DFT results

Formula & Case & Theory & Remark & Result \\
\hline
amorphous indium zinc oxide with an atomic In:Zn ratio of 2:1 & In atom (bonded to 6 O; 3.60 Å from the defect) at interstitial H (charge -1; as H on metal; nearest metals In at 1.8 Å, In at 1.9 Å, Zn at 2.9 Å, In at 3.0 Å and In at 3.2 Å) & HSE06 on r2SCAN geometries & such values missed their lab check, which had only other elements; a learned potential made the glass; usually not the lowest form at this charge & ¹¹⁵In NMR quadrupolar coupling parameter C_Q 115 MHz \\
O vacancy with 2 added F atoms near the monoclinic HfO2(001)/amorphous SiO2 interface & 0.6 angstroms inside the SiO2 (amorphous) from interface 1 & DFT-HSE06 & one site in one model & total spin magnetic moment (q = 0) 0.00 μ_B \\